Computed values

[r²SCAN, with independent particles] tetragonal Sc3ZrO [P4/mmm]: film's extinction coefficient k at 365 nm = 2.14, film's refractive index n at 365 nm = 2.06
[r²SCAN, with independent particles] ScNiSn [P-62m]: film's extinction coefficient k at 365 nm = 2.99, film's refractive index n at 365 nm = 2.72